With r2SCAN+rVV10, we obtain for NaTlF4 (I41/amd) a calculated bandgap of 2.78 eV. With HSE06, we obtain for monoclinic KThPa<sub>2</sub>O<sub>3</sub>N<sub>3</sub> (No. 12) a calculated bandgap of 2.95 eV.